Computed values

Within DFT (r2SCAN), the H(i)–S(O) complex in monoclinic hafnium dioxide (q = -1, 3-fold coordinated O site, host O–Hf bond lengths 2.04–2.14 Å) is found to have a net Bader charge of one hafnium atom located 1.8 Å from the centre of the defect of 2.46 e, a net Bader charge of one hafnium atom located 2.0 Å from the centre of the defect of 2.56 e, a net Bader charge of one oxygen atom located 2.3 Å from the centre of the defect of -1.34 e, a net Bader charge of one oxygen atom located 2.6 Å from the centre of the defect of -1.29 e, a net Bader charge of one hafnium atom located 2.8 Å from the centre of the defect of 2.54 e and a net Bader charge of one oxygen atom located 2.9 Å from the centre of the defect of -1.28 e.